Computed values

WC run on hexagonal Al9BaFe2 in P6/mmm, Mn_Fe, with 16.7% manganese finished: density of states within about 0.4 eV of the Fermi level = 0.560 states/eV per atom, spin polarisation near the Fermi level = -11.26 %, net spin moment of the cell = 2.236 μB, largest spin moment on one atom = 1.275 μB
r²SCAN+SOC run on Zr3NbO in Pm-3m, S substituting for O, 1 in 8 finished: density of states within about 0.4 eV of the Fermi level = 0.751 states/eV per atom
HSE12 run on orthorhombic Nb2P4TaW in Pmm2, V_Nb⁰ (site 1 of 2), 32 atoms per supercell (remark: doubtful: the average over energy may be far from the value at the Fermi level itself, and can even change the other way) finished: density of states within about 0.4 eV of the Fermi level = 0.226 states/eV per atom
DFT-LDA run on monoclinic Co5Ir3Ti4 in Pm finished: density of states within about 0.4 eV of the Fermi level = 0.967 states/eV per atom
vdW-DF run on cubic AgHfInPd in F-43m finished: density of states within about 0.4 eV of the Fermi level = 0.402 states/eV per atom
HISS run on triclinic CuO4W in P-1, Ti_Cu, 1 out of 4 (remark: not the ground state) finished: density of states within about 0.4 eV of the Fermi level = 0.000 states/eV per atom, net spin moment of the cell = 1 μB, largest spin moment on one atom = 0.829 μB
LAK run on Ti2VMo5N4 in Pmm2, neutral Ti vacancy (site 1 of 2), 24-atom cell finished: density of states within about 0.4 eV of the Fermi level = 0.531 states/eV per atom
GGA-PBEsol run on monoclinic Al5Ni2Zr in C2/m finished: density of states within about 0.4 eV of the Fermi level = 0.302 states/eV per atom